Computed values

At the GGA-PBEsol level, the V_Tl× defect in TlInS₂-II (relative to the pure elements, supercell of 28 atoms) shows a formation energy of 0.9 eV. According to PBE+D3(BJ), a sheet of rhombohedral Bi2Se3 [R-3m] (3 layers) has a me* of 0.10 m₀. According to PBE+D3(BJ), a sheet of Sb4S3Te3 [Cm] (1 layer) has a calculated minimum direct energy gap of 0.935 eV. According to r2SCAN+D4, a neutral As vacancy in Mg6As2BiSb [Fmm2] (30-atom cell) (remark: doubtful: the moment doesn't fit the electron count, so bands are partly filled on this k-mesh) has a net spin magnetic moment per cell of 0.850 μ_B and a highest spin magnetic moment among all atomic sites of 0.041 μ_B. According to revPBE, AuIn(110) [No. 123] (slab thickness = 5.3 Å) has a density of states within about 0.2 eV of the Fermi energy of 0.411 states/eV per atom. According to HSE, the V_Ge× defect (site 4 of 7) in Ge₇Si₅ [No. 156] (48-atom supercell) (remark: doubtful: the moment doesn't fit the electron count, so bands are partly filled on this k-mesh) has a net spin magnetic moment per cell of 0.999 μ_B and a highest spin magnetic moment among all atomic sites of 0.193 μ_B. According to SevenNet-0 (machine-learned potential), ZrTi2N3 [P-3m1] has a volume of 10 Å3/atom. At the HSE06@PBE level, ordered SnSe₁.₂₅S₀.₇₅ [No. 8] (remark: doubtful: the step to a band edge, which was taken from another method's bands, may not hold here) shows a calculated band gap of 1.3 eV.